Computed values

According to PBEsol, Ba2CaNbSe6 (barium calcium niobium selenide) (C2/m) has a bulk modulus B of 47 GPa.
According to PBEsol, Ag2InGaO4 (silver indium gallium oxide) (R-3m) (superlattice with 1/1 periodicity) has a bulk modulus B of 136 GPa.
According to MACE-MPA-0 (machine-learned potential), CrCu5 intermetallic (P4/mmm) (remark: not the ground state) has a bulk modulus B of 126 GPa.
At the PET-MAD-S 1.6 (machine-learned potential) level, Sc2PbSnO6 (R-3) shows a bulk modulus B of 134 GPa.
According to HISS, Na2AgTlCl6 (R3) has a bulk modulus B of 27 GPa.
At the optB86b-vdW level, Mn3Ni intermetallic (Pm-3m) (remark: doubtful) shows a bulk modulus B of 283 GPa.
According to BEEF-vdW, SrMgPtGe2 (strontium magnesium platinum germanide) (I-4m2) has a bulk modulus B of 64 GPa.
At the PBEsol+D3 level, BiSeO (I4/mmm) shows a bulk modulus B of 85 GPa.
According to PBEsol, BaIr2Ni (R-3m) has a bulk modulus B of 110 GPa.
According to HSE06, MgZr2Ga intermetallic (P4/mmm) has a bulk modulus B of 91 GPa.
According to SevenNet-0 (machine-learned potential), Zn2Al3 intermetallic (R-3m) has a bulk modulus B of 62 GPa.
At the PBEsol level, YRuAl intermetallic (P-62m) shows a bulk modulus B of 119 GPa.